Crystal & Symmetry & System & Functional & Remark & Result \\
\hline
Cl-terminated rutile TiO2(110) with terminal and bridging chlorine coverages of 2.6 and 2.6 nm⁻², respectively & - & etch step *TiCl2 + *O + HF(g) + H2O(g) → *TiCl2-F + *O-H + H2O(g), where F is shared with Ti (HF splitting its H-F bond over TiCl2 and O, with H2O as the proton's relay), initial-state bond distances from one Ti at the site: 1.83, 1.84, 1.96 and 2.01 Å to O, 2.47 and 2.50 Å to Cl, surface cell of 1.15 nm² & r2SCAN+rVV10 & includes the strain of a crowded layer; sensitive to the slab's thickness; the saddle covers only a later part of the step & TS Bader partial charge on the reacting Ti atom 2.32 e; TS Bader partial charge on the reacting F atom -0.75 e \\
4H-SiC & P63mc & Ge on Si's site next to Ti on Si's site, on the hexagonal site of Si and the quasi-cubic site of Si, net spin 0 μB at charge 0 and 1 μB at charge -1 & DD-r2SCAN & the pair isn't bound at some charges & mass-weighted displacement ΔQ between charge states 0 and -1 0.89 amu^½ Å; maximum atomic displacement between charge states 0 and -1 0.09 Å \\
HfZrO4 & Pc & C on O's site, on the O site with 2 Hf + 2 Zr neighbours at a mean 2.19 Å, net spin 0 μB at charge +4 and 1 μB at charge +3, in a metastable form at charge +4 & HSE06 hybrid DFT & it has rearranged away from the named sites; from an extrapolated curve; such barriers missed their lab check, and real ones can be far lower & classical electron capture barrier at charge +4 from the configuration coordinate diagram 0.72 eV \\
AlN (wurtzite), Ca content 8.33% and Sn content 8.33% of cation sites & - & zero stress, single Al40Ca4Sn4N48 SQS, lowest-energy unconstrained switching path found, 48 f.u. reversed & r2SCAN+rVV10 & - & VTS per cation 22.78 Å3; c/a ratio at the transition state 1.597; calculated band gap (at the transition state) 2.51 eV \\
clean W(110) & - & F atom (bonded to 3 W of the surface) of reacted CF2 (split into CF (on W) and F (on W)), θ = 0.88 nm⁻² & r2SCAN+rVV10 & other products may be lower & minimum F–W bond distance to the substrate 2.11 Å; longest F–W bond length to the surface 2.34 Å; Δz above the uppermost heavy atom of the adsorbate-free surface 1.5 Å \\
cubic BAs & F-43m & Ge on B's site, net spin 0 μB at charge +1 and 1 μB at charge 0 & HSE06 hybrid DFT & such values missed their lab check & structural relaxation energy of the q = +1 state from the atomic positions of the q = 0 state 0.02 eV; Huang–Rhys S of the final charge state +1 after a vertical transition at the geometry of charge state 0 0.59; ħΩ (charge +1, +1/0 configuration coordinate) 36 meV; structural relaxation energy of the q = 0 state from the atomic positions of the q = +1 state 0.02 eV; Huang–Rhys S of the final charge state 0 after a vertical transition at the geometry of charge state +1 0.57; ħΩ (charge 0, +1/0 configuration coordinate) 33 meV \\
interstitial-type O defect near the boundary of non-crystalline HfO2 on non-crystalline InGaZn4O7 & - & 1.6 Å into the amorphous HfO2 from interface 2, bonded to 1 O at charge +2, bonded to 1 Hf + 1 In + 2 Zn at charge -2, Fermi level at the VBM of amorphous InGaZn4O7, against O2 molecules & HSE06 hybrid DFT & one site in one model; not checked against measurements & defect formation energy in charge state 0 0.97 eV \\
indium phosphide (InP) & F-43m & manganese on the indium sublattice at the P-core 90° Shockley partial dislocation, Burgers vector 1/6⟨112⟩, line along ⟨110⟩, glide plane (111), core structure: glide set, with the double-period reconstruction, one defect per 16.7 Å of line & r2SCAN meta-GGA & - & distance between Mn and its closest neighboring atom at the core, charge -1 2.47 Å; Löwdin charge on Mn at the dislocation core in charge state -1 1.09 e; Hirshfeld magnetic moment of Mn at the dislocation core in charge state -1 4.41 μB; lowest-energy site to core center distance (q = -1) 1.1 Å; percentage excess in Voronoi volume, in the pristine core, at its preferred site in charge state -1 4.4 % \\
surface site with coordination number 5 on α-AlF3(01-12) & - & ligand transfer F* + SiCl4 → Cl* + SiFCl3, which hands Cl to a top Al atom (originally bonded to 5 F; already with 1 Cl in place of as many F), surface unit cell of 1.92 nm² & RPBE//r2SCAN+rVV10 & r2SCAN+rVV10 missed its lab check on barriers; a more strongly bound state lies off this path; other bonds change too; the barrier may be largely the molecule's release from another site; the ligand ends on another atom & overall barrier including desorption (largest rise from any state to a later one) 1.59 eV \\
2H-molybdenum disulphide & P63/mmc & pair made of S-site Se and S-site Se, 2H polytype, at the measured lattice, charge 0, atom: S with 3 Mo at 2.40 Å, 5.5 Å from the defect & PBEsol ΔSCF on r2SCAN geometries & such values missed their lab check, which had only other elements & ΔEB(S 2p) relative to the perfect crystal -0.03 eV \\
hafnon (hafnium silicate) & - & pair made of an O vacancy defect and O-site F, charge -2, spin 1/2, about Cs symmetry, nucleus: Hf with 7 O at 2.20 to 2.72 Å and 1 Si at 2.51 Å, with the most spin & HSE06 hybrid DFT & hardly checked against measurements for such a metal; the orbital term is left out, and may be large; the isotropic part lacks core polarization & isotropic component of the ¹⁷⁷Hf hyperfine tensor -50.1 MHz; ¹⁷⁷Hf dipolar HFC A_dip (A∥ = A_iso + 2A_dip) -11.7 MHz \\
Ga on Sn's site in free-standing monolayer SnSe (puckered) & - & - & HSE06 hybrid DFT & one charge is never the lowest in HSE06 (negative U); such values missed their lab check & (+1/0) level relative to the valence band maximum 0.90 eV; (+1/0) level's depth below the conduction band minimum 0.70 eV; defect level ε(+1/0) with respect to the vacuum level -3.88 eV; (0/-1) level relative to the valence band maximum 0.68 eV; (0/-1) level's depth below the conduction band minimum 0.92 eV; defect level ε(0/-1) with respect to the vacuum level -4.09 eV \\
amorphous Ga-Zn mixed oxide with a molar Ga-to-Zn ratio of 1:5 & - & O atom (bonded to 1 Ga and 2 Zn; 3.40 Å from the defect) at an O vacancy (charge 0; the missing O was bonded to 2 Ga and 1 Zn; nearest metals Ga at 1.3 Å, Ga at 1.5 Å, Zn at 2.6 Å, Zn at 3.1 Å and Zn at 3.1 Å) & LAK on r2SCAN geometries & such values missed their lab check; a learned potential made the glass & NQCC C_Q for ¹⁷O 3.82 MHz \\
a-Si:H with 10 at.% H (H12Si108 model) & - & reaction Si-H + HCl → Si-Cl + H2 of one molecule with one Si-H bond, one selected 1.49 Å bond with a low TS, the attacked Si bonded to H at 1.49 Å and to Si at 2.40, 2.44 and 2.47 Å, the leaving H bonded to 1 Si & PBE0-D3(BJ) on r2SCAN+rVV10 geometries & a learned potential made the glass; the highest of 2 saddles; a higher saddle may lie on the way & calculated zone-center band gap of the transition-state supercell 2.17 eV \\
initially bare β-Si3N4(10-10), after replacing 3.0 N per nm² by 3 Br each & - & 1.32 nm² cell & r2SCAN+rVV10 & a rebuilt layer, which a real surface needn't reach; this coverage is unstable against its neighbours, or a lower structure was missed & mean atoms-in-molecules (AIM) charge by Bader partitioning for added Br with Si coordination number 1 -0.71 e; mean bonded Br-Si interatomic distance, added Br attached to 1 Si 2.198 Å \\
GaN (wurtzite), Be content 16.7% and Hf content 16.7% of cation sites & - & stress-free, Ga32Be8Hf8N48 SQS supercell, one configuration, monodomain & r2SCAN+rVV10 & not checked against measurements & C11 307 GPa; C12 136 GPa; C13 123 GPa; C33 285 GPa; C44 88 GPa \\
Mo3Al & Pm-3n & Ag migration by the vacancy mechanism, on Mo's site, paired with a vacancy of Mo & RPBE on r2SCAN geometries & not checked against measurements & Eb(solute–vacancy), with Eb > 0 for attraction 1.32 eV \\
boron nitride (BN) & F-43m & Ta interstitial defect & DD-RSH-CAM & a lower state may be missing; spin-orbit coupling matters here, and is left out; less sure for a partly filled d or f shell; an unsure finite-size correction; the guest may have taken a host atom's site; this method missed its lab check & (+5/+3) level relative to the valence band maximum 0.95 eV; (+5/+3) level's depth below the conduction band minimum 5.59 eV \\
Al7BN8 & Cm & B-site Li, alloy with ordered site occupancies & HSE06 hybrid DFT & - & FWHM at room temperature of the luminescence from electron capture by a centre of charge -1 0.63 eV \\
gallium phosphide (GaP) & F-43m & gallium recoil atom, PKA bonded to 4 P, 144-atom supercell, T = 0 K, recoil about 3° off [100] and 53° from the direction to a bonded neighbor, impact parameter 1.8 Å with the P atom 4.2 Å ahead, single trajectory at a PKA energy of 18.8 eV & r2SCAN molecular dynamics & - & potential energy increase ΔU with respect to the ideal lattice after 6.01 fs 0.94 eV; potential energy increase ΔU with respect to the ideal lattice after 7.61 fs 1.43 eV; potential energy increase ΔU with respect to the ideal lattice after 12.57 fs 2.97 eV; potential energy increase ΔU with respect to the ideal lattice after 17.82 fs 4.00 eV; potential energy increase ΔU with respect to the ideal lattice after 27.12 fs 4.89 eV; potential energy increase ΔU with respect to the ideal lattice after 38.94 fs 6.17 eV \\
aluminum nitride (AlN) & - & pair made of the N self-interstitial and Al-site Ga, charge state +1, Cs symmetry & RPBE at r2SCAN's lattice & - & length of the defect's N-N bond 1.278 Å \\
copper (Cu) & Fm-3m & vacancy-mediated migration of K, on the Cu sublattice, in a pair with one Cu vacancy & r2SCAN meta-GGA & not checked against measurements & 3D migration barrier 1.24 eV; peak energy of the highest impurity–vacancy exchange step, measured from the most strongly bound impurity–vacancy pair 1.24 eV; Eb(solute–vacancy), with Eb > 0 for attraction 1.16 eV \\
Sb-segregated Mo(110)/TiN(001) coincidence interface & - & 0.84 nm² of interface per solute atom, surface cell ratio 12:10, relative rotation 26.2°, residual TiN strain -1.9% / -4.1% & RPBE & not checked against measurements; an idealized interface, with no sites tried inside the TiN & min E_seg vs. substitutional solute in bulk Mo (E_seg < 0: segregation favored) -0.81 eV \\
hydroxylated hexagonal La2O3(0001) (10.0 OH/nm²) & - & surface O atom (bonded to 2 H and 2 La; donating an H bond to O; 0.1 Å above the adsorbate-free surface's top heavy atom) beside reacted SiMe3Cl (split into C3H9Si (on O) and Cl (on La)), θ = 0.83 nm⁻² & HSE06 ΔSCF on r2SCAN+rVV10 geometries & its lab check passed, but had no case like this; one of several forms of this termination; the surface is metastable, as it has a lower form; the substrate's O line converged slowly; other products may be lower; a little less sure, as it converged slowly & O 1s relative binding energy (substrate line set to zero) 4.82 eV \\
bixbyite In2O3 & Ia-3 & Ga on In's site next to N on O's site, in its lowest form at each charge & HSE06 hybrid DFT & the supercell may bias an open shell's anisotropy; not checked against measurements & formation energy change ΔE_form of the defect in charge state 0 for a -1.5% hydrostatic change in cell volume -95 meV; formation energy change ΔE_form of the defect in charge state 0 for a +1.5% hydrostatic change in cell volume 89 meV; formation energy shift for q = 0 under -2% in-plane biaxial strain on (001), energetically preferred orientation -209 meV; formation energy shift for q = 0 under +2% in-plane biaxial strain on (001), energetically preferred orientation 52 meV; formation enthalpy change of the defect in charge state 0 with uniaxial loading along [110] to -1% strain, preferred orientation -36 meV; formation enthalpy change of the defect in charge state 0 with uniaxial loading along [110] to +1% strain, preferred orientation -9 meV \\
gaseous AsMe2(NiPr2) & - & name: (diisopropylamino)dimethylarsine & B2GP-PLYP-D3(BJ)//ωB97X-D3(BJ) & not checked against measurements & vertical IE 7.46 eV \\
the gas-phase abstraction Al(CH3)2Cl + Br → Al(CH2)(CH3)Cl + HBr & - & - & transition-state theory with Eckart tunneling on ωB97M-V//ωB97X-D3(BJ) & the pair may be trapped as a complex & log₁₀ reaction probability per collision (100 °C, high-pressure limit) -8.2; log₁₀ reaction probability per collision (200 °C, high-pressure limit) -6.9; log₁₀ reaction probability per collision (300 °C, high-pressure limit) -6.0; log₁₀ reaction probability per collision (400 °C, high-pressure limit) -5.4 \\
hydroxylated α-Al2O3(1-102) (4.1 terminal OH/nm², 4.1 bridging OH/nm²) & - & O atom (in C5H7O2; bonded to C, and to Al of the surface; accepting an H bond from O; O-C 1.28 Å, O-surface Al 1.86 Å) of reacted acetylacetone (enol) (split into C5H7O2 (on Al) and H (on O)), θ = 0.82 nm⁻² & r2SCAN ΔSCF on r2SCAN+rVV10 geometries & other products may be lower & O 1s core ionization energy (relative to the vacuum level of the surface with no adsorbate, calibrated using one experimental peak) 536.94 eV; O 1s relative binding energy (substrate line set to zero) 1.12 eV; initial-state contribution to the O 1s core-level shift relative to the substrate peak 1.13 eV; final-state term of ΔEB(O 1s) relative to the substrate peak -0.01 eV \\
ferroelectric orthorhombic hafnia & - & O-site N, 4-fold Hf-coordinated O site, mean distance 2.18 Å, total magnetic moment 0 μB for q = +7 and 1 μB for q = +6 & HSE06 hybrid DFT & it has rearranged away from the named sites; one charge is never the lowest (negative U); an unsure charge correction; a lower structure may be missing & mass-weighted displacement ΔQ between charge states +7 and +6 7.58 amu^½ Å; maximum atomic displacement between charge states +7 and +6 0.82 Å \\
CH3OH* dissociation to CH3O* + H* on CH2CHCH2/Rh(211) with 2.8 CH2CHCH2 species/nm² & - & 1.07 nm² surface supercell & optB88-vdW//rev-vdW-DF2 & the same calculation in rev-vdW-DF2 missed its lab check on clean surfaces' barriers & ETS − EIS, with the adsorbed reactant as initial state 0.74 eV; transition-state energy relative to the separately adsorbed products 0.97 eV; change in apparent activation energy relative to the clean surface, both measured from the gas phase 0.32 eV \\
an extra S atom in amorphous Ru50Ta50 & - & in one cell, at the highest saddle of the easiest endless path, with nearby atoms Ru 2.25, Ta 2.30, Ta 2.35, Ta 2.37, Ru 2.38, Ta 2.71 Å away, without zero-point energy & r2SCAN meta-GGA & not checked against measurements; for H in metallic glasses such barriers are mostly above the measured ones; a learned potential made the glass & activation energy for permeation per atom relative to triplet S2 gas 0.61 eV; Ea for diffusion 2.67 eV \\
OH-terminated α-cristobalite SiO2(101) bearing 4.9 single Si–OH groups per square nanometer & - & Mo atom (bonded to 5 Cl, and to O of the surface) of intact adsorbed MoCl5, θ = 0.61 nm⁻² & HSE06 ΔSCF on r2SCAN+rVV10 geometries & its lab check passed, but had no case like this; its calibration, in a metal, may not carry over; about the mean of a spin-split line; less sure for a transition metal in a compound & Mo 3d5/2 core ionization energy (relative to the vacuum level of the surface with no adsorbate, calibrated using one experimental peak) 239.01 eV \\